Calculated properties

Compound  Case  Theory  Remark  ΔE relative to wurtzite [meV per formula unit]
zinc blende AlN with Dy on 4.17% of the cation sites  stress-free, one quasi-random Al46Dy2N48 cell  HSE06 on r²SCAN+rVV10 geometries  not checked against measurements  59.3
zinc blende Zn0.67Mg0.33O with Be on 16.7% of the cation sites  stress-free, one quasi-random Zn24Mg16Be8O48 cell  r²SCAN  not checked against measurements  26.8
layered hexagonal (held flat) ZnO with Ca on 25% of the cation sites  stress-free, one quasi-random Zn36Ca12O48 cell  HSE06 on r²SCAN+rVV10 geometries  not checked against measurements  90.8
B-Lu co-doped h-BN-like AlN (8.33% B, 8.33% Lu of cation sites), constrained to be planar  fully relaxed, single Al40B4Lu4N48 SQS  PBEsol  not checked against measurements  229.6
Zn-Ta co-doped h-BN-like GaN (8.33% Zn, 4.17% Ta of cation sites), constrained to be planar  fully relaxed, single Ga42Zn4Ta2N48 SQS  LDA  not checked against measurements  409.8
h-BN-like Al0.75Sc0.25N with 4.17% Gd substitution on the cation sublattice, layers constrained to be planar  fully relaxed, single Al34Sc12Gd2N48 SQS  HSE06 on r²SCAN+rVV10 geometries  not checked against measurements  138.5
Ge-doped zinc-blende AlN (12.5% of cation sites) with 4.17% compensating cation vacancies  fully relaxed, single Al40Ge6N48 SQS  HSE06 on r²SCAN+rVV10 geometries  not checked against measurements  53.7
Li-In co-doped h-BN-like ZnO (8.33% Li, 8.33% In of cation sites), constrained to be planar  fully relaxed, single Zn40Li4In4O48 SQS  HSE06 on r²SCAN+rVV10 geometries  not checked against measurements  82.4
Ca-Hf co-doped h-BN-like Al0.75Sc0.25N (2.08% Ca, 2.08% Hf of cation sites), constrained to be planar  fully relaxed, single Al34Sc12HfCaN48 SQS  PBEsol  not checked against measurements  73.6
zinc blende GaN with Li on 12.5% of the cation sites and Nb on 12.5% of the cation sites  stress-free, one quasi-random Ga36Li6Nb6N48 cell  LDA  not checked against measurements  -44.4
cubic zinc-blende Al0.83Sc0.17N with 12.5% of the cations substituted by Gd  fully relaxed, single Al34Sc8Gd6N48 SQS  LDA  not checked against measurements  91.4
Zn-V codoped zincblende AlN with 4.17% and 2.08% of the cations replaced, respectively  fully relaxed, single Al45Zn2VN48 SQS  r²SCAN+rVV10  not checked against measurements  54.2
Yb-substituted AlN in the rocksalt structure (Yb cation-site fraction 8.33%)  fully relaxed, single Al44Yb4N48 SQS  r²SCAN  the same calculation in r2SCAN+rVV10 missed its lab check  357.6
Ca-Ti codoped zincblende AlN with 12.5% and 12.5% of the cations replaced, respectively  fully relaxed, single Al36Ca6Ti6N48 SQS  r²SCAN  not checked against measurements  59.9
layered hexagonal (held flat) AlN with Sc on 27.1% of the cation sites  stress-free, one quasi-random Al35Sc13N48 cell  PBEsol  not checked against measurements  64.2
h-BN-like Al0.67Sc0.33N with 8.33% Gd substitution on the cation sublattice, layers constrained to be planar  fully relaxed, single Al28Sc16Gd4N48 SQS  PBEsol  not checked against measurements  71.3
cubic rocksalt (B1) AlN with magnesium and silicon substituting 8.33% and 8.33% of the cations, respectively  fully relaxed, single Al40Mg4Si4N48 SQS  PBEsol  the same calculation in r2SCAN+rVV10 missed its lab check  199.1
La-substituted Al0.67Sc0.33N in the rocksalt structure (La cation-site fraction 2.08%)  fully relaxed, single Al31Sc16LaN48 SQS  HSE06 on r²SCAN+rVV10 geometries  the same calculation in r2SCAN+rVV10 missed its lab check  166.3
layered hexagonal (held flat) Ga0.75Sc0.25N with Al on 25% of the cation sites  stress-free, one quasi-random Ga24Sc12Al12N48 cell  LDA  not checked against measurements  196.8
Ca-Zr codoped zincblende GaN with 25% and 25% of the cations replaced, respectively  fully relaxed, single Ga24Ca12Zr12N48 SQS  PBEsol  not checked against measurements  102.7
h-BN-like GaN with 16.7% La substitution on the cation sublattice, layers constrained to be planar  fully relaxed, single Ga40La8N48 SQS  HSE06 on r²SCAN+rVV10 geometries  not checked against measurements  399.6
Sc-substituted GaN in the rocksalt structure (Sc cation-site fraction 25%)  fully relaxed, single Ga36Sc12N48 SQS  PBEsol  the same calculation in r2SCAN+rVV10 missed its lab check  419.8
Zn-Ta co-doped h-BN-like AlN (16.7% Zn, 8.33% Ta of cation sites), constrained to be planar  fully relaxed, single Al36Zn8Ta4N48 SQS  r²SCAN+rVV10  not checked against measurements  203.4
layered hexagonal polymorph of GaN (kept unbuckled) with calcium on 12.5% of the metal sites and 4.17% of the nitrogen sites vacant for charge balance  fully relaxed, single Ga42Ca6N46 SQS  LDA  not checked against measurements  329.4
cubic zinc-blende AlN with 50% of the cations substituted by Sc  fully relaxed, single Al24Sc24N48 SQS  HSE06 on r²SCAN+rVV10 geometries  not checked against measurements  34.2
rock salt AlN with Zn on 25% of the cation sites and Ta on 12.5% of the cation sites  stress-free, one quasi-random Al30Zn12Ta6N48 cell  r²SCAN+rVV10  this method missed its lab check  305.1
cubic zinc-blende AlN with 33.3% of the cations substituted by Yb  fully relaxed, single Al32Yb16N48 SQS  PBEsol  not checked against measurements  95.3
germanium-doped, cation-deficient Al0.75Sc0.25N, hexagonal BN-like polymorph with planarity enforced, 6.25% dopant and 2.08% compensating vacancies on cation sites  fully relaxed, single Al32Sc12Ge3N48 SQS  HSE06 on r²SCAN+rVV10 geometries  not checked against measurements  136.4
zinc blende GaN with Er on 50% of the cation sites  stress-free, one quasi-random Ga24Er24N48 cell  HSE06 on r²SCAN+rVV10 geometries  not checked against measurements  125.6
zinc blende GaN with Ca on 4.17% of the cation sites and Nb on 2.08% of the cation sites  stress-free, one quasi-random Ga45Ca2NbN48 cell  PBEsol  not checked against measurements  27.7
In-substituted Al0.83Sc0.17N in the rocksalt structure (In cation-site fraction 12.5%)  fully relaxed, single Al34Sc8In6N48 SQS  LDA  the same calculation in r2SCAN+rVV10 missed its lab check  209.5
Sc-substituted GaN in the rocksalt structure (Sc cation-site fraction 41.7%)  fully relaxed, single Ga28Sc20N48 SQS  PBEsol  the same calculation in r2SCAN+rVV10 missed its lab check  198.9